HSE06 on r2SCAN geometries gives an O atom (bonded to 1 Ga and 3 Zn at 1.86 to 2.16 Å) in a-InGaZnO4 (low density, 5.53 g/cc) (defect-free, quenched sample 5) (remark: such values missed their lab check; a learned potential made the glass) a ¹⁷O QCC (C_Q) of 3.93 MHz.